[PBE0-D3(BJ)] gaseous TiCp2(OtBu)2: minimum Ti-C distance from the central atom to a ligand = 2.422 Å, r_max(Ti–C), central atom to ligand = 2.477 Å, minimum Ti-O distance from the central atom to a ligand = 1.810 Å, r_max(Ti–O), central atom to ligand = 1.829 Å, IAO atomic charge at the Ti center = 1.38 e, central-atom Ti charge from Bader charge analysis = 2.09 e
[ωB97X-D3(BJ)] gaseous TiCpF2, name: (cyclopentadienyl)difluorotitanium: smallest titanium–carbon internuclear separation (central atom to ligand) = 2.328 Å, maximum centre-to-ligand Ti–C distance = 2.364 Å, centre-to-ligand Ti–F distance = 1.801 Å, narrowest Cp-Ti-F angle = 121 deg, maximum Cp–Ti–F angle = 122 deg, θ_F-Ti-F = 117 deg
[PBE0-D3(BJ)] gaseous Ti(C5Me5)(NMe2)3: minimum Ti-C distance from the central atom to a ligand = 2.387 Å, r_max(Ti–C), central atom to ligand = 2.459 Å, r(Ti-N) between the central atom and the ligand = 1.924 Å, IAO atomic charge at the Ti center = 1.30 e, central-atom Ti charge from Bader charge analysis = 2.04 e
[PBE0-D3(BJ)] gaseous Ti(C5Me5)H3: minimum Ti-C distance from the central atom to a ligand = 2.314 Å, r_max(Ti–C), central atom to ligand = 2.325 Å, r(Ti-H) between the central atom and the ligand = 1.717 Å, IAO atomic charge at the Ti center = 1.12 e, central-atom Ti charge from Bader charge analysis = 1.82 e